Computed values

CaMgS2 (P4/mmm, no. 123); LDA; V/N 19 Å^3/atom
HfTiZr2S2Se6 (P1, no. 1); HISS; calculated bandgap 1.2 eV
La4Se3SAt4 (Cm); rVV10 (remark: without LO-TO splitting); highest-frequency Γ mode without LO–TO splitting 232 cm-1
AgInSn2 (P4/mmm, no. 123); r2SCAN+SOC; formation energy from the elements 0.1 eV per atom